First-principles data

[PBEsol ΔSCF on r2SCAN+rVV10 geometries] bare (111)-oriented rhodium surface, surface Rh atom (bonded to 9 Rh, and to C of the adsorbate; 0.2 Å above the adsorbate-free surface's top heavy atom; one of 2 alike) beside intact adsorbed aniline, coverage 1.01 per nm² (remark: its lab check passed, but had no case like this): Rh 3d5/2 BE (vs. E_F, one-point calibration to experiment) = 306.84 eV, binding energy offset of the rhodium 3d5/2 photoemission peak from the substrate's own peak = -0.38 eV